DFT results

Crystal & Space group & Functional & Remark & Result \\
\hline
AuHf30SbC15TeBr28 & Cm & DFT-r2SCAN & the magnetic order is undecided & largest atom-resolved magnetic moment 0.60 μB; saturation magnetization 0.01 T; magnitude of the spin polarisation of the Fermi-level density of states 4 %; ferromagnetic stabilization energy relative to the lowest competing magnetic order 0.0 meV per magnetic atom \\
niobium gold carbide Nb$_2$AuC & P6$_3$/mmc & DFT-r2SCAN & - & G 79 GPa; Young's modulus of elasticity 210 GPa \\
Y$_3$GeN$_2$ & P6$_3$/mmc & DFT-r2SCAN & - & net magnetic moment μ 0.00 Bohr magnetons per atom \\
Ca$_3$Ag$_8$PbV$_{16}$O$_{48}$ & P422 & r2SCANh & - & volume 14.2 Å³/atom \\